Computed values

Q: What does r²SCAN with semicore states give for an In atom (bonded to 5 O at 2.02 to 2.23 Å) in amorphous In-Ga-Zn oxide (In:Ga:Zn = 10:1:1) (defect-free, quenched sample 1) (remark: such values missed their lab check, which had only other elements; a learned potential made the glass)?
A: The ¹¹⁵In quadrupolar coupling constant C_Q is 202 MHz.

Q: What does r²SCAN give for an In atom (bonded to 6 O; 2.74 Å from the defect) at interstitial H (charge +1; as a hydroxyl; nearest metals Ga at 2.4 Å, Zn at 2.6 Å, Ga at 2.6 Å, In at 2.7 Å and In at 2.7 Å) in melt-quenched amorphous InGaZnO4 (quench rate 270 K/ps) (remark: such values missed their lab check, which had only other elements; a learned potential made the glass)?
A: The ¹¹⁵In quadrupolar coupling constant C_Q is -148 MHz and the electric field gradient asymmetry parameter is 0.83.